{"formula": "In-Ga-O in the amorphous phase (In:Ga at. ratio 2:1)", "case": "Ga atom (bonded to 4 O; 3.78 Å from the defect) at an O vacancy (charge +2; the missing O was bonded to 4 In; nearest metals In at 2.3 Å, In at 2.4 Å, In at 2.5 Å, In at 2.8 Å and In at 3.0 Å)", "xc": "HSE06 on r2SCAN geometries", "remark": "such values missed their lab check; a learned potential made the glass", "⁷¹Ga quadrupole coupling constant (C_Q) [MHz]": -10.3}
{"formula": "amorphous InGaZnO_x (In/Ga/Zn molar ratio 1/4/1)", "case": "Ga atom (bonded to 5 O; to 4 O without the defect; 3.81 Å from the defect) at interstitial H (charge -1; as H on metal; nearest metals Ga at 1.6 Å, Zn at 1.8 Å, Ga at 2.8 Å, Ga at 2.9 Å and Ga at 3.0 Å)", "xc": "HSE06 on r2SCAN geometries", "remark": "such values missed their lab check; a learned potential made the glass; usually not the lowest form at this charge", "⁷¹Ga quadrupole coupling constant (C_Q) [MHz]": -21.3}
{"formula": "Ga-Zn-O in the amorphous phase (Ga:Zn at. ratio 5:1)", "case": "Ga atom (bonded to 4 O; 2.15 Å from the defect) at an O vacancy (charge +2; the missing O was bonded to 2 Ga and 1 Zn; nearest metals Ga at 2.1 Å, Ga at 2.5 Å, Zn at 2.6 Å, Ga at 2.9 Å and Ga at 3.3 Å)", "xc": "LAK on r2SCAN geometries", "remark": "such values missed their lab check; a learned potential made the glass; includes a lasting rearrangement of the glass", "⁷¹Ga quadrupole coupling constant (C_Q) [MHz]": -8.0}
{"formula": "amorphous InGaZnO_x (In/Ga/Zn molar ratio 1/2/1)", "case": "Ga atom (bonded to 4 O at 1.80 to 1.88 Å), quenched, defect-free, sample ID 8", "xc": "LAK on r2SCAN geometries", "remark": "such values missed their lab check; a learned potential made the glass; the sign means little, as η is near 1", "⁷¹Ga quadrupole coupling constant (C_Q) [MHz]": -19.5}
{"formula": "Ga2O3 in the amorphous state", "case": "Ga atom (bonded to 5 O at 1.83 to 2.16 Å), quenched, defect-free, sample ID 5", "xc": "LAK on r2SCAN geometries", "remark": "such values missed their lab check; a learned potential made the glass", "⁷¹Ga quadrupole coupling constant (C_Q) [MHz]": -21.0}
{"formula": "amorphous In-Ga oxide (In:Ga = 1:5)", "case": "Ga atom (neighbours O at 1.85, 1.87 and 1.89 Å; H at 1.56 Å; nearest metal Ga at 3.05 Å; 1.56 Å from the defect) at an O vacancy holding one H (charge -1; as H on metal; the missing O was bonded to 1 In and 2 Ga; nearest metals Ga at 1.7 Å, In at 1.8 Å, Ga at 2.2 Å, Ga at 3.2 Å and Ga at 3.3 Å)", "xc": "DFT (r2SCAN)", "remark": "such values missed their lab check; a learned potential made the glass; metals trap two of the electrons, and in HSE06 such forms are almost never as stable as charge +1", "⁷¹Ga quadrupole coupling constant (C_Q) [MHz]": -22.5, "ηQ": 0.29}
{"formula": "In-Ga-O in the amorphous phase (In:Ga at. ratio 1:2)", "case": "Ga atom (bonded to 5 O; to 4 O without the defect; 3.85 Å from the defect) at an O vacancy holding two H (charge 0; as two H on metals; the missing O was bonded to 2 Ga; nearest metals Ga at 1.7 Å, Ga at 1.9 Å, Ga at 2.6 Å, In at 3.4 Å and In at 3.5 Å)", "xc": "LAK on r2SCAN geometries", "remark": "such values missed their lab check; a learned potential made the glass; includes a lasting rearrangement of the glass", "⁷¹Ga quadrupole coupling constant (C_Q) [MHz]": 16.7}
{"formula": "amorphous InGaZnO_x (In/Ga/Zn molar ratio 4/1/1)", "case": "Ga atom (bonded to 4 O; 3.85 Å from the defect) at an O vacancy (charge +2; the missing O was bonded to 2 In and 1 Ga; nearest metals In at 2.5 Å, Ga at 2.6 Å, In at 2.6 Å, In at 3.2 Å and In at 3.5 Å)", "xc": "LAK on r2SCAN geometries", "remark": "such values missed their lab check; a learned potential made the glass", "⁷¹Ga quadrupole coupling constant (C_Q) [MHz]": 15.3}
{"formula": "Ga-Zn-O in the amorphous phase (Ga:Zn at. ratio 1:1)", "case": "Ga atom (bonded to 4 O at 1.81 to 1.93 Å), quenched, defect-free, sample ID 7", "xc": "r2SCAN with semicore states", "remark": "such values missed their lab check; a learned potential made the glass", "⁷¹Ga quadrupole coupling constant (C_Q) [MHz]": 18.6}
{"formula": "Ga-Zn-O in the amorphous phase (Ga:Zn at. ratio 1:2)", "case": "Ga atom (bonded to 4 O; 3.12 Å from the defect) at an O vacancy (charge +2; the missing O was bonded to 1 Ga and 3 Zn; nearest metals Zn at 2.1 Å, Ga at 2.3 Å, Zn at 2.5 Å, Zn at 2.7 Å and Zn at 2.9 Å)", "xc": "DFT (r2SCAN)", "remark": "such values missed their lab check; a learned potential made the glass; includes a lasting rearrangement of the glass", "⁷¹Ga quadrupole coupling constant (C_Q) [MHz]": 15.1, "ηQ": 0.42}
{"formula": "Ga-Zn-O in the amorphous phase (Ga:Zn at. ratio 2:1)", "case": "Ga atom (bonded to 4 O at 1.79 to 1.87 Å), quenched, defect-free, sample ID 5", "xc": "r2SCAN with semicore states", "remark": "such values missed their lab check; a learned potential made the glass", "⁷¹Ga quadrupole coupling constant (C_Q) [MHz]": -22.2}
{"formula": "amorphous InGaZnO_x (In/Ga/Zn molar ratio 2/1/3)", "case": "Ga atom (bonded to 4 O; 2.96 Å from the defect) at interstitial H (charge -1; as H on metal; nearest metals Zn at 1.6 Å, Zn at 1.7 Å, Zn at 2.8 Å, Zn at 2.8 Å and Ga at 3.0 Å)", "xc": "DFT (r2SCAN)", "remark": "such values missed their lab check; a learned potential made the glass; usually not the lowest form at this charge", "⁷¹Ga quadrupole coupling constant (C_Q) [MHz]": 18.4, "ηQ": 0.53}